Calculated properties

Compound	System	Functional	Average Ru–F bond length between deposited atoms and the substrate [angstrom]
F* on hcp Ru(0001), one adsorbate per cell	101 Å² surface cell	DFT-r2SCAN	2.25